1. largely disordered CuTi on a ZrO2 substrate, with 4.5 interfacial O atoms per nm²: r2SCAN (remark: a learned potential made the glass) work function Φ of the detached electrode 4.039 eV
2. AlxGa1−xN (x = 0.375)/AlxGa1−xN (x = 0.5) interface on a (0001) GaN substrate: HSE06 + spin-orbit coupling (remark: this method failed a lab check: barrier for holes) band offset VBM(Al0.375Ga0.625N) − VBM(Al0.5Ga0.5N) 0.076 eV
3. film of ScAs on ZnO(10-10): r2SCAN interfacial energy -1.08 J m⁻²
4. P-3m1 TiS2(0001) on top of I4/mmm Bi2O2Te(112): r2SCAN+rVV10 W_sep 0.47 J m⁻², closest atomic contact across the interface 2.98 Å, interface dipole potential 1.41 eV
5. F-43m InP(110) on Ia-3 Dy2O3(110): r2SCAN+rVV10 W_sep 0.75 J m⁻², closest atomic contact across the interface 2.17 Å, interface dipole potential 1.74 eV
6. R-3c Ti2O3(11-20) on top of P3_121 Te(10-10): r2SCAN+rVV10 closest atomic contact across the interface 2.65 Å, interface dipole potential -0.72 eV
7. Zn0.9Al0.1O0.76N0.19/Si heterojunction: dielectric-dependent PBE0 (remark: a learned potential made the glass; this method failed its lab check) theoretical band-gap energy of the gate insulator 2.456 eV
8. film of Tm on AlGaSb2(001): r2SCAN with HSE06 band edges (remark: this method failed a lab check: a barrier's change between two contacts on one III–V crystal; this method failed a lab check: a barrier's change between two nitrides or other such compounds on Si or Ge; 4f levels left out) φ_Bn 0.04 eV, φ_Bp 0.80 eV